HISS run on tetragonal In2Zr4N(110) surface (I41/amd, #141), 7.8 Å slab finished: electron work function = 3.53 eV
MACE-MPA-0 (machine-learned potential) run on β-CdUO4, neutral U vacancy, pure-element reservoirs, 24-atom supercell finished: defect formation energy = 20.10 eV
DFT-r2SCAN run on monoclinic NiPdPt2Fe2(010) surface (Cm, #8), 3.8 Å slab finished: electron work function = 4.84 eV
PET-OMAD-S (machine-learned potential) run on trigonal Ga2Pt2ScCa(11-20) surface (P-3m1, #164), 6.6 Å slab finished: specific surface energy = 1.28 J m-2
DFT-PBEsol run on cubic Fe4CaSb12 (Im-3, #204), neutral Ca interstitial, supercell of 34 atoms finished: electronic density of states near the Fermi level (within about 0.4 eV) = 0.710 states/eV per atom, spin polarization P close to the Fermi level = -9.43 %, total spin moment per cell = 0.880 Bohr magnetons, maximum site-projected spin moment = 0.199 Bohr magnetons
DFT-HSE06 run on AlZn2Cu, thin film exposing the (100) face, slab thickness of about 9 Å, indexed in the ordered cell, Al atoms nearest the surface replaced with In finished: computed energy gap = 0.00 eV
DFT-r2SCAN run on orthorhombic FeCrCoO4 (Imma, #74), neutral O interstitial, supercell of 28 atoms (remark: not the ground state) finished: greatest distance moved by any host atom = 0.761 Å
HSE12 run on tetragonal PdCoLaP2(110) surface (P4/nmm, #129), 6.2 Å slab finished: electronic density of states near the Fermi level (within about 0.2 eV) = 0.323 states/eV per atom